With r²SCAN ΔSCF on r²SCAN+rVV10 geometries, we obtain for a surface O atom (bonded to H and Si, and to Hf of the adsorbate; donating an H bond to O; 0.1 Å below the adsorbate-free surface's top heavy atom) beside the adsorbed product of the step O-H* + HfBr4 → O-HfBr3* + HBr on α-cristobalite SiO2(101) with 4.9 single silanols per nm² (coverage 0.61 per nm²) (remark: its lab check passed, but had no case like this; the product may have lower forms) a BE(O 1s) relative to E_vac of the surface prior to adsorption (single-line experimental calibration) of 539.25 eV, a XPS chemical shift of O 1s from the substrate component of 1.28 eV, a ΔBE_initial(O 1s) vs. substrate peak of 1.27 eV and a ΔBE_final(O 1s) vs. substrate peak of 0.01 eV.
With HSE06 ΔSCF on r²SCAN+rVV10 geometries, we obtain for an O atom (in CH3O3S; bonded to S, and to Hf of the surface; one of 2 alike) of reacted MeSO3H (split into CH3O3S (on Hf) and H (on O)) on a-HfO2 functionalized with OH at 6.7 groups/nm² (θ = 0.84 nm⁻²) (remark: its lab check passed, but had no case like this; one small patch, and a learned potential made the glass; other products may be lower) a BE(O 1s) relative to E_vac of the surface prior to adsorption (single-line experimental calibration) of 536.25 eV and a XPS chemical shift of O 1s from the substrate component of 1.90 eV.
With r²SCAN ΔSCF on r²SCAN+rVV10 geometries, we obtain for an O atom (in a molecule with no bond to the surface; bonded to Ru; one of 4 alike) of intact adsorbed RuO4 on a-Al2O3 functionalized with OH at 7.2 groups/nm² (θ = 0.90 nm⁻²) (remark: its lab check passed, but had no case like this; one small patch, and a learned potential made the glass; the surface is metastable, as it has a lower form; less sure, as electrons probably drifted into a level that the hole pulls down; a charge-transfer final state, so the main line may lie higher) a BE(O 1s) relative to E_vac of the surface prior to adsorption (single-line experimental calibration) of 536.80 eV, a XPS chemical shift of O 1s from the substrate component of 0.77 eV and a ΔBE_final(O 1s) vs. substrate peak of -1.82 eV.